Within HSE06, NaAgGa2S4 (I-42m, #121) is found to have a formation energy of -0.80 eV per atom.
VTe2 (P63mc) was studied in r²SCAN+rVV10, where its density of states within about 0.2 eV of the Fermi level equals 0.702 states/eV per atom, its spin polarisation near the Fermi level equals 74.97 % and its largest spin moment on one atom equals 1.595 μB.